Compound & Symmetry & experimental value & Functional & Result \\
\hline
O$_3$V$_2$ & P2$_1$/c & O3V2 (rhombohedral, R-3c): density 4.843 g/cm³ (298 K) & r2SCAN+U & volumetric mass density 5.07 g/cm3; energy relative to competing phases 44 meV atom⁻¹ \\
GeMnO$_6$Te & P312 & - & r2SCAN+U+rVV10 & volumetric mass density 4.92 g/cm3; energy relative to competing phases 186 meV atom⁻¹ \\
Bi$_3$Ca$_8$FeN$_2$O & P4/mmm & - & r2SCAN+rVV10 & volumetric mass density 5.24 g/cm3; energy relative to competing phases 87 meV atom⁻¹; atomisation energy per atom 4.16 eV/atom; DOS(E$_F$) 0.12 per eV per atom \\
Ba$_2$CuSe$_3$ & Pnma & - & r2SCAN meta-GGA & volumetric mass density 5.44 g/cm3; energy relative to competing phases 44 meV atom⁻¹; atomisation energy per atom 4.22 eV/atom; DOS(E$_F$) 0.69 per eV per atom \\
CrGeO3(OH) & Cc & - & r2SCAN meta-GGA & volumetric mass density 5.29 g/cm3; energy relative to competing phases 36 meV atom⁻¹; atomisation energy per atom 4.86 eV/atom \\
NTi$_8$ & Fm$\bar{3}$m & - & r2SCAN meta-GGA & volumetric mass density 4.67 g/cm3; energy relative to competing phases 79 meV atom⁻¹; atomisation energy per atom 5.10 eV/atom; DOS(E$_F$) 0.88 per eV per atom \\
Ag$_2$O$_5$PtZr & Pnma & - & r2SCAN meta-GGA & volumetric mass density 8.24 g/cm3; energy relative to competing phases -6 meV atom⁻¹; atomisation energy per atom 5.00 eV/atom \\
In$_2$N$_3$Sc & Pnma & - & r2SCAN meta-GGA & volumetric mass density 6.31 g/cm3; energy relative to competing phases 262 meV atom⁻¹; atomisation energy per atom 4.40 eV/atom \\
N$_4$Ti$_6$Zn & Cmcm & - & r2SCAN meta-GGA & volumetric mass density 5.49 g/cm3; energy relative to competing phases 25 meV atom⁻¹; atomisation energy per atom 5.96 eV/atom; DOS(E$_F$) 0.46 per eV per atom \\
Cr$_6$Ga$_4$Pd & P4/mmm & - & DFT (PBEsol) & volumetric mass density 8.38 g/cm3; energy relative to competing phases 40 meV atom⁻¹; DOS(E$_F$) 0.51 per eV per atom \\
BW$_4$ & Cmcm & - & r2SCAN meta-GGA & volumetric mass density 17.80 g/cm3; energy relative to competing phases 138 meV atom⁻¹; atomisation energy per atom 7.63 eV/atom; DOS(E$_F$) 0.51 per eV per atom \\
Al$_6$O$_{12}$Tc & R$\bar{3}$ & - & HSE06 hybrid DFT & volumetric mass density 4.49 g/cm3; energy relative to competing phases 107 meV atom⁻¹ \\
Mn$_2$Sb$_4$Zn$_3$ & Cmce & - & r2SCAN+rVV10 & volumetric mass density 7.08 g/cm3; energy relative to competing phases 59 meV atom⁻¹; atomisation energy per atom 2.65 eV/atom; DOS(E$_F$) 0.33 per eV per atom \\
GeO$_3$Sr$_2$ & P2$_1$/c & - & r2SCAN meta-GGA & volumetric mass density 4.98 g/cm3; energy relative to competing phases 11 meV atom⁻¹; atomisation energy per atom 5.25 eV/atom \\
CoCr$_5$Ga$_3$ & P4/nmm & - & r2SCAN meta-GGA & volumetric mass density 7.37 g/cm3; energy relative to competing phases 32 meV atom⁻¹; atomisation energy per atom 3.48 eV/atom; DOS(E$_F$) 0.35 per eV per atom \\
Ge$_3$Nb & P4/mmm & - & r2SCAN meta-GGA & volumetric mass density 6.88 g/cm3; energy relative to competing phases 321 meV atom⁻¹; atomisation energy per atom 4.44 eV/atom; DOS(E$_F$) 0.34 per eV per atom \\
AsFeNbNi & Cmcm & - & r2SCAN+rVV10 & volumetric mass density 8.27 g/cm3; energy relative to competing phases 20 meV atom⁻¹; atomisation energy per atom 5.36 eV/atom; DOS(E$_F$) 0.37 per eV per atom \\
RbLa2C6O6N6Cl & P63/m & - & r2SCAN+rVV10 & volumetric mass density 3.77 g/cm3; energy relative to competing phases -6 meV atom⁻¹; atomisation energy per atom 6.13 eV/atom \\
IrMg$_3$O$_5$ & P$\bar{4}$2$_1$m & - & r2SCAN meta-GGA & volumetric mass density 6.41 g/cm3; energy relative to competing phases 99 meV atom⁻¹; atomisation energy per atom 5.14 eV/atom; DOS(E$_F$) 0.13 per eV per atom \\
LuRu$_4$Sn$_2$Ta & P4/mmm & - & r2SCAN meta-GGA & volumetric mass density 12.57 g/cm3; energy relative to competing phases 65 meV atom⁻¹; atomisation energy per atom 5.97 eV/atom; DOS(E$_F$) 0.07 per eV per atom \\
Ge$_2$Sc$_3$ & P4/mbm & - & r2SCAN meta-GGA & volumetric mass density 4.65 g/cm3; energy relative to competing phases 84 meV atom⁻¹; atomisation energy per atom 4.81 eV/atom; DOS(E$_F$) 0.86 per eV per atom \\
Co$_2$IrO$_4$ & Imma & - & r2SCAN+U & volumetric mass density 7.99 g/cm3; energy relative to competing phases 68 meV atom⁻¹ \\
TbV4Fe8 & I4/mmm & - & r2SCAN meta-GGA & volumetric mass density 7.63 g/cm3; energy relative to competing phases 76 meV atom⁻¹; DOS(E$_F$) 0.54 per eV per atom \\
Ge2B2O7 & P-1 & - & r2SCAN meta-GGA & volumetric mass density 4.67 g/cm3; atomisation energy per atom 5.68 eV/atom \\